First-principles data

compound & symmetry & system & theory & mean distance to the nearest neighbour [Å] & mean distance from the Cd site to its 6 nearest neighbours [Å] \\
\hline
ordered SnCdSe$_{0.5}$Te$_{1.5}$ & R$\bar{3}$m, rhombohedral & in the Sn$_{2}$Hg$_{2}$SeTe$_{3}$ lattice & DFT-r2SCAN & 3.043 & 2.994 \\